DFT results

Formula  Symmetry  Case  Method  Remark  Result
BaTl<sub>2</sub> (11-20)  P6<sub>3</sub>/mmc  7.9 Å thick layer  PET-OMAD-S (machine-learned potential)  -  surface energy σ 0.5 J m⁻²
ordered AlSe<sub>0.5</sub>S<sub>0.5</sub>  -  bromine-on-selenium substitution (BrSe) in a sheet, substitution level 1/9  PBE+D3(BJ)  doubtful: it includes the strain energy of another functional's geometry  ΔE<sub>sub</sub> 0.8 eV
MoSiC<sub>2</sub>  P-4m2  gallium-on-molybdenum substitution (GaMo), substitution level 1/8  DFT (LDA)  doubtful: it includes the strain energy of another functional's geometry  ΔE<sub>sub</sub> -1.0 eV
HfZrSi2O8  I-4m2  Ga substituting for Si (site 2 of 2), 16.7% Ga  DFT-PBEsol  doubtful: the moment doesn't fit the electron count, so bands are partly filled on this k-mesh  total magnetic moment per cell 0.768 Bohr magnetons; maximum spin magnetic moment on a single atom 0.075 Bohr magnetons